DFT results

Si(110), with one H on each top Si atom, then modified (added HCl: 0.8 per nm²), recoil ejection of Cl from the surface, kick along the outward normal to the Cl atom, which has 1 Cl-Si bond to the surface and lies 0.85 Å below the highest atom, 1.25 nm² cell at 0 K, one trajectory after a recoil of 5.128 eV by r2SCAN molecular dynamics => displacement of Cl along the outward surface normal after 10.04 fs 0.51 Å, displacement of Cl along the outward surface normal after 21.86 fs 1.05 Å, displacement of Cl along the outward surface normal after 35.03 fs 1.54 Å, displacement of Cl along the outward surface normal after 50.43 fs 2.01 Å, displacement of Cl along the outward surface normal after 72.43 fs 2.54 Å, displacement of Cl along the outward surface normal after 96.63 fs 3.02 Å
initially clean Cu(110) with 16.7 Cl atoms added per nm², recoil ejection of Cl from the surface, outward normal impulse on the chlorine atom, bound to the surface via 2 copper neighbors and recessed 2.61 Å from the highest atom, recoil energy 5.866 eV, one trajectory in a 0.72 nm² cell at 0 K by r2SCAN molecular dynamics => displacement of Cl along the outward surface normal after 77.76 fs 3.57 Å, displacement of Cl along the outward surface normal after 91.66 fs 4.02 Å, displacement of Cl along the outward surface normal after 110.13 fs 4.55 Å, displacement of Cl along the outward surface normal after 130.1 fs 5.09 Å, displacement of Cl along the outward surface normal after 147.74 fs 5.53 Å